Calculated properties

o-hafnium oxide (Pca2_1, orthorhombic); SevenNet-l3i5 (machine-learned potential); energy relative to the P21/c structure: 27.07 meV/atom
1T-ZrSe2 (P-3m1); r2SCAN+rVV10 (remark: doubtful: it includes the strain energy of another functional's geometry); energy relative to the P21/c structure: -90.67 meV/atom
WO3 (P4/nmm); LAK (remark: doubtful: it includes the strain energy of another functional's geometry); energy relative to the P21/c structure: 5.99 meV/atom